Calculated properties

1. Ru substituting for Si at the Σ11 (113)[1-10] symmetric tilt grain boundary in fluorite CoSi2, 2.13 solute atoms per nm²: r²SCAN smallest distance between an ruthenium atom and any silicon atom 2.40 angstrom, smallest distance between an ruthenium atom and any cobalt atom 2.69 angstrom, QTAIM (Bader) atomic charge of the Ru solute -0.81 e, GB expansion along the plane normal, referenced to the clean GB -0.08 angstrom